DFT results

Task: estimate the PET-OMat-S (machine-learned potential) result for the (110) surface of rock-salt ZnO in Fm-3m (10.6 Å film).
Answer: surface energy 1.38 J m-2